Calculated properties

Task: estimate the hybrid DFT (HSE06) result for PtPd3CoAl5 (Pmm2, no. 25).
Answer: magnetic moment per atom 0.2 μ_B/atom

Task: estimate the HISS result for C14H10N4O4 (P-1, no. 2) (at p = 1 GPa).
Answer: calculated E_gap 4.6 eV

Task: estimate the hybrid DFT (HSE06) result for Th4N2Bi2SO (C222, no. 21).
Answer: cell parameter a 5.930 angstrom, b 13.22 angstrom, c 5.932 angstrom, theoretical density 10.15 g/cm3, average nearest-neighbor distance 2.618 angstrom and shortest center-to-vertex distance in the N coordination polyhedron 2.460 angstrom

Q: What does hybrid DFT (HSE06) give for MoTi2SiGe5 (C2, no. 5)?
A: The ΔHf is -0.4 eV atom⁻¹.

Task: estimate the hybrid DFT (HSE06) result for Ni4Ru5Nb3 (Pmmm, no. 47) (-1% (100) biaxial strain).
Answer: D(E) averaged from about 0.4 eV below to about 0.4 eV above EF 0.507 states/eV per atom, ΔE vs. the undeformed cell 3.501 meV atom⁻¹ and mean biaxial stress (tension positive) -4.285 GPa

Task: estimate the hybrid DFT (HSE06) result for Z-phase CrNbN (+1.6% (100) biaxial strain, out-of-plane dimension fixed).
Answer: D(E) averaged from about 0.2 eV below to about 0.2 eV above EF 0.277 states/eV per atom

Task: estimate the PET-OMat-S (machine-learned potential) result for HgMgSeTe (R3m).
Answer: C44 10.61 GPa, VRH Poisson's ratio 0.350, polycrystalline longitudinal elastic wave velocity vl 3.109 km/s, polycrystalline transverse sound velocity 1.493 km/s and elastic-constant Debye temperature TD 156.7 K

Q: What does AM05 give for Zn2LaSbAs (P4/nmm, no. 129) (remark: doubtful: it includes the strain energy of another functional's geometry)?
A: The ΔHf is -0.5 eV atom⁻¹.